Simulation summary

[QSGW with the vertex] chalcopyrite BeSnP2: vertex-corrected QSGW band gap = 1.89 eV, lowest direct QP bandgap (QSGW incl. vertex correction) = 1.98 eV
[QSGW with the vertex] Ga2 O6 Sr3 (I4/mmm, #139): vertex-corrected QSGW band gap = 4.48 eV, lowest direct QP bandgap (QSGW incl. vertex correction) = 5.17 eV